{"formula": "AgPt6KB2", "sg": "P6/mmm", "xc": "r2SCAN", "energy of formation [eV/atom]": -0.30}
{"formula": "IrSi64", "sg": "P-43m", "xc": "r2SCAN", "electrons per atom (filled shells, Ir 5d)": 8.3, "band centre from the Fermi level (filled shells, Ir 5d) [eV]": -3.38, "electrons per atom (filled shells, Si 3p)": 2.8, "band centre from the Fermi level (filled shells, Si 3p) [eV]": -4.01}
{"formula": "FeCsF3", "sg": "C2/c", "xc": "r2SCAN+U", "mean Bader charge (Cs) [e]": 0.92, "mean Bader charge (Fe) [e]": 1.58, "mean Bader charge (F) [e]": -0.83}
{"formula": "Nb3LaBa4O12", "sg": "Fmm2", "xc": "r2SCAN", "states at the Fermi level [per eV per atom]": 0.15}
{"formula": "SnPmCsS3", "sg": "P21/m", "xc": "r2SCAN+rVV10", "distance to the next valence band [eV]": 0.89}
{"formula": "CH7N7O4", "sg": "Pc", "xc": "r2SCAN+rVV10", "electron mass (along b) [m_e]": 11, "electron mass (at 16° from the normal to the bc plane) [m_e]": 29, "electron mass (at 16° from c) [m_e]": 40}
{"formula": "Hg2MgCl6", "sg": "P-1", "xc": "r2SCAN+rVV10 shifted to the HSE06 gap", "refractive index at long wavelengths": 1.91, "electronic permittivity": 3.64, "refractive index at 589 nm": 1.95, "birefringence at long wavelengths": 0.183, "birefringence at 589 nm": 0.202, "Abbe number": 27}
{"formula": "Ga5IrTi6", "sg": "Immm", "xc": "r2SCAN", "electrons per atom (filled shells, Ga 4p)": 2.5, "band centre from the Fermi level (filled shells, Ga 4p) [eV]": -3.27}